Calculated properties

Compound; Space group; Theory; Result
Sn2Ho2O7; Fd-3m; r²SCAN, averaged at 300 K, over all directions; average hole effective mass 1.83 m_e
Ca3BN3; P4/mmm; r²SCAN+rVV10, averaged at 300 K; average hole effective mass 0.81 m_e
Cs5Te3; I4/m; r²SCAN, without spin-orbit coupling, averaged at 300 K, over all directions; average hole effective mass 6.478 m_e
2H-SnS2; P-3m1; r²SCAN+rVV10, averaged at 300 K; average hole effective mass 1.16 m_e
Sn3PbO8; P3221; r²SCAN, averaged at 300 K, over all directions; average hole effective mass 4.74 m_e
InSc3S6; I41/amd; r²SCAN+rVV10, averaged at 300 K; average hole effective mass 1.75 m_e
alpha-HgS; -; r²SCAN+rVV10, averaged at 300 K; average hole effective mass 1.69 m_e
cubic SnBaO3; Pm-3m; r²SCAN, averaged at 300 K, over all directions; average hole effective mass 1.94 m_e
Ca5(AsO4)3F; P63/m; r²SCAN, averaged at 300 K, over all directions; average hole effective mass 23.98 m_e
zinc-blende ZnPo; -; r²SCAN, averaged at 300 K, over all directions; average hole effective mass 0.46 m_e
tetragonal GeO2; -; a calculation of effective masses (r²SCAN on HSE06's structure, without spin-orbit coupling); "average hole effective mass 1.39 m_e; hole effective mass in the lightest direction 1.22 m_e; mh* along the heaviest direction 1.90 m_e; DOS effective mass md* for holes 1.37 m_e; vertical energy spacing from the valence band edge to the next band below 0.82 eV; smallest separation ΔE_min to the next band for near-edge hole states 0.72 eV"
AuAsS; Pca21; r²SCAN+rVV10, averaged at 300 K; average hole effective mass 0.55 m_e
SnZrF6; P2/c; r²SCAN+rVV10, averaged at 300 K; average hole effective mass 1.65 m_e
ZnLi2SiTe4; I-4; r²SCAN+rVV10, averaged at 300 K; average hole effective mass 0.61 m_e